First-principles data

Within harmonic transition-state theory on optB88-vdW//rev-vdW-DF2, the reaction PH2* → PH* + H* on Al/Co-terminated CoAl(110) (remark: the same calculation in rev-vdW-DF2 missed its lab check on barriers) is found to have a log10 of the forward rate constant in s⁻¹ (200 °C) of 10.9, a log10 of the forward rate constant in s⁻¹ (300 °C) of 11.3, a log10 of the forward rate constant in s⁻¹ (400 °C) of 11.6 and a log10 of the backward rate constant in s⁻¹ (300 °C, per site at unit coverages) of 8.0.
The reaction Sc* + 3 F* + 3 Sn(acac)2(g) → Sc vacancy + Sc(acac)3(g) + 3 SnF(acac)(g) at a top Sc atom (originally bonded to 6 F) on six-coordinated surface site of ScF3(100) (surface area of 1.62 nm² per cell) was studied in HSE06-D3(BJ)//r2SCAN+rVV10 (remark: r2SCAN+rVV10 missed its lab check on which materials etch; includes a rearrangement of the surface; the vacancy's form may be peculiar to r2SCAN+rVV10), where its overall reaction energy per atom removed equals 3.06 eV.
Within LAK on r2SCAN geometries, an O atom (neighbours Ga at 1.83 Å (which has 4 O), Ga at 1.85 Å (4 O), In at 2.18 Å (5 O); 3.12 Å from the defect) at an O vacancy (charge +1; the missing O was bonded to 1 In and 2 Ga; nearest metals Ga at 2.1 Å, In at 2.1 Å, Ga at 2.6 Å, Ga at 2.9 Å and Ga at 3.4 Å) in In-Ga-O in the amorphous phase (In:Ga at. ratio 1:5) (remark: a learned potential made the glass; it may ionize in a larger cell; this form is never the stable one in HSE06) is found to have a net s spin on the atom (in its PAW sphere) of 0.007 electrons and a net p spin on the atom (in its PAW sphere) of 0.016 electrons.
The reaction Ga* + 3 F* + 3 SiI4(g) → Ga vacancy + GaI3(g) + 3 SiFI3(g) at a top Ga atom (originally bonded to 5 F) on fivefold site on the (01-12) surface of GaF3 (surface area of 2.01 nm² per cell) was studied in r2SCAN+rVV10 (remark: this method missed its lab check on which materials etch), where its overall reaction energy per atom removed equals 1.32 eV.
Within r2SCAN, an In atom (neighbours O at 2.04, 2.11, 2.13, 2.27 and 2.35 Å; nearest metal Zn at 2.83 Å; 4.79 Å from the defect) at an O vacancy (charge +1; the missing O was bonded to 2 Ga and 2 Zn; nearest metals Ga at 1.7 Å, Zn at 2.1 Å, Zn at 2.3 Å, Ga at 2.6 Å and Zn at 3.5 Å) in reduced-density amorphous InGaZnO4 (ρ = 5.24 g cm⁻³) (remark: not checked against measurements; a learned potential made the glass; the structure isn't a minimum in HSE06; this method's Ga and In couplings were 30 to 70% too small in two measured radicals; the isotropic part lacks core polarization; this form is never the stable one in HSE06) is found to have an isotropic ¹¹⁵In hyperfine coupling of 96.3 MHz, a principal ¹¹⁵In hyperfine value (smallest in size) of 94.9 MHz, a principal ¹¹⁵In hyperfine value (middle in size) of 95.0 MHz and a principal ¹¹⁵In hyperfine value (largest in size) of 99.0 MHz.
Within rev-vdW-DF2, Ir adatom on free-standing 1L 1H-TaS2 with one V_Ta point defect (activated state for permeation through the membrane) is found to have a deformation energy of the sheet of 0.85 eV.
Within r2SCAN, polar orthorhombic (Pca21) Hf0.5Zr0.5O2 with Ga on 6.25% of the cation sites and Ta on 6.25% of the cation sites (σ = 0, one Hf14Zr14Ga2Ta2O64 SQS supercell, coherent polarization reversal with polar/spacer layer exchange) (remark: the same calculation in r2SCAN+rVV10 missed its lab check; another path to the same state is lower; real films switch at far lower fields) is found to have an intrinsic coercive field from the path's steepest slope (forward) of 10.4 MV/cm and an intrinsic coercive field from the path's steepest slope (backward) of 9.5 MV/cm.
the gas-phase reaction Ti(tBu)(OMe)3 → TiH(OMe)3 + Me2C=CH2 was studied in transition-state theory on ωB97M(2)//PBE0-D3(BJ) (remark: not checked against measurements), where its log10 of the high-pressure rate constant in s⁻¹ (200 °C) equals -4.4, its log10 of the high-pressure rate constant in s⁻¹ (300 °C) equals -1.3 and its log10 of the high-pressure rate constant in s⁻¹ (400 °C) equals 0.9.
Within LC-ωPBE-D3(BJ)/SMD//B3LYP-D4, the rupture of the Si–N linkage upon NH2O⁻ attack on Si(NHSiH3)2(OH)–NHSiH3 (a molecular model of silicon nitride) in aqueous media (with 3 extra explicit water molecules and 1 M etchant, via an associative route) (remark: this method missed its lab check) is found to have a Gibbs energy of the reactant complex relative to the separated reactants (25 °C) of -14.6 kJ/mol, a Gibbs energy of the first transition state relative to the separated reactants (Si-O forms, 25 °C) of 32.9 kJ/mol, a Gibbs energy of the first intermediate relative to the separated reactants (adduct, 25 °C) of 16.4 kJ/mol, a Gibbs energy of the second transition state relative to the separated reactants (H transfer, 25 °C) of 33.0 kJ/mol, a Gibbs energy of the second intermediate relative to the separated reactants (adduct, 25 °C) of 33.7 kJ/mol and a Gibbs energy of the third transition state relative to the separated reactants (Si-N breaks, 25 °C) of 42.3 kJ/mol.
gaseous GeH2(OiPr) (name: dihydrido(isopropoxo)germanium) was studied in ωB97M-V//ωB97X-D3(BJ) (remark: not checked against measurements), where its adiabatic ionization energy equals 7.07 eV.
Within ωB97M-V//r2SCAN+rVV10, the reaction Al(CH3)* + F* + CH4(g) → Al(CH3)2* + HF(g) at a top Al atom (originally bonded to 4 F and 2 O) on a-AlOF (rebuilt surface structure, A_cell = 1.39 nm²) (remark: not checked against measurements; a state may be metastable; one site of one small amorphous model) is found to have a reaction energy of the ligand's uptake of 2.92 eV.
Within RPBE-D3//r2SCAN+rVV10, Al(NMe2)3 adsorbed on α-quartz SiO2(0001) with 9.7 geminal silanols per nm² (coverage 0.70 per nm², reacted: AlC6H20N3 (with H2 from the surface, on O)) (remark: the same calculation in r2SCAN+rVV10 missed its lab check; counts from the monomer, though the vapour can be largely dimers; other products may be lower) is found to have a reactive adsorption energy from the gas (negative if exothermic) of -2.27 eV.
Cl on the Ni sublattice at the Σ3 (111)[1-10] symmetric tilt GB of CaF2-type NiSi2 (most stable solute configuration, Γ = 1/0.88 atoms/nm²) was studied in r2SCAN, where its shortest Cl-Ni distance from the solute equals 2.39 Å, its shortest Cl-Si distance from the solute equals 2.44 Å, its Bader charge of the Cl solute equals -0.69 e and its Voronoi volume of the Cl solute equals 19.0 Å³.
Within RPBE//rev-vdW-DF2, the CH3C(CH)C(CH2)CH3/Ru(10-15) adsorption system (remark: the same calculation in rev-vdW-DF2 missed its lab check) is found to have a formation energy (against CH4(g) and H2(g)) of 5.90 eV.
The etch step (*Ge)3GeH + HF(g) + H2O(g) → (*Ge)2GeHF + *GeH + H2O(g) (HF breaking the Ge-Ge back bond, with H2O as the proton's relay) on (111)-oriented germanium in which every top surface atom carries one H atom (simulation cell of 1.25 nm²) was studied in r2SCAN+rVV10, where its change in the cell's outward dipole (at the transition state, from the surface before the step) equals -0.11 e Å, its Hirshfeld charge of the reacting F atom (at the transition state) equals -0.30 e, its Hirshfeld charge of the reacting O atom (at the transition state) equals -0.23 e and its change in the cell's outward dipole (after the step, with any gaseous product gone, from the surface before the step) equals -0.16 e Å.
A surface Mo atom (bonded to 10 Mo, and to N and Hf of the adsorbate; 0.1 Å above the adsorbate-free surface's top heavy atom) beside intact adsorbed Hf(NMe2)4 on bare (110)-oriented molybdenum surface (θ = 0.89 nm⁻²) was studied in r2SCAN+rVV10, where its shortest bond length Mo-Mo equals 2.72 Å, its longest bond length Mo-Mo equals 3.18 Å, its bond length Mo-N (to the adsorbate) equals 2.30 Å and its bond length Mo-Hf (to the adsorbate) equals 2.95 Å.